Within GGA-PBE, YAlSc4N6 (space group Cm) is found to have an energy of mixing from YSc2N3 and AlSc2N3 in the C2/m structure of 11.27 meV/atom.